According to DFT (r2SCAN), C at the Σ13 (431)[-111] STGB in bcc W (one solute atom per 1.02 nm²) (remark: not checked against measurements) has a solute segregation energy at the fracture surface, lowest-energy site of both surfaces, relative to an interstitial site in bulk W (negative means attraction to the surface) of -2.39 eV.